Task: estimate the r2SCAN meta-GGA result for rhombohedral LaMgAu₄Al₂ in R3̄m, #166.
Answer: lanthanum 5d occupation number per atom 2.2, centroid of the occupied La 5d PDOS (EF = 0) -2.42 eV, lanthanum 4f occupation number per atom 0.2, centroid of the occupied La 4f PDOS (EF = 0) -2.28 eV, gold 5d occupation number per atom 9.6 and centroid of the occupied Au 5d PDOS (EF = 0) -5.27 eV